Calculated properties

Calculations on MoNi9As2 (P4/mmm) with MACE-MPA-0 (machine-learned potential) (remark: without LO-TO splitting) yield a highest zone-center phonon frequency of 218 cm⁻¹. Calculations on SrMn2N3 (Cmcm) ((010) biaxial strain, ε = -1.5%) with MACE-MPA-0 (machine-learned potential) yield a volume of 13.4 Å³ per atom. With PET-OMat-S (machine-learned potential), we obtain for Ag4CuAuTa2Te8 (I-4m2) a formation energy of -0.26 eV per atom. With MACE-MPA-0 (machine-learned potential), we obtain for HfPdAg (I4mm) a bulk modulus of 149 GPa. Calculations on LiUFe4Sb4 (Cmmm) with PBEsol+SOC yield a density of states within about 0.2 eV of the Fermi level of 0.885 states/eV per atom, a largest spin moment on one atom of 2.277 μB and a largest orbital moment on one atom, in size of 2.237 μB. Calculations on B2 VRu (Pm-3m) with PET-OMat-S (machine-learned potential) yield a shear modulus (Hill average) of 68.56 GPa, a Young's modulus (Hill average) of 186.8 GPa, an elastic constant C11 of 285.0 GPa, an elastic constant C12 of 197.5 GPa, an elastic constant C44 of 92.66 GPa and a Poisson's ratio (Hill average) of 0.363. With LAK, we obtain for TaRuCu4 (F-43m) (remark: doubtful: it includes the strain energy of another functional's geometry) a formation energy of 0.01 eV per atom. Calculations on Zn3NbAu4 (P4/mmm) with PET-MAD-S 1.6 (machine-learned potential) yield an elastic constant C44 of 60.80 GPa, a Poisson's ratio (Hill average) of 0.393, a longitudinal speed of sound in a polycrystal of 3.408 km/s, a transverse speed of sound in a polycrystal of 1.428 km/s and an elastic Debye temperature of 190.5 K. Calculations on A15 V3Pt (Pm-3n) ((001) biaxial strain, ε = +1%) with MS-PBEl yield a density of states within about 0.2 eV of the Fermi level of 1.366 states/eV per atom. Calculations on CuZn5 (Cmmm) with RPA@r2SCAN yield a formation energy of -0.03 eV per atom. Calculations on SrScAg2Ga2 (P-3m1) (uniaxial strain ε = +1.5% along [0001]) with HSE06 yield a volume of 22.8 Å³ per atom. With HSE06, we obtain for PbCO3 (Pmmn) (at p = 4 GPa) (remark: doubtful) a hole mass (harmonic mean over directions) of 2.510 m_e.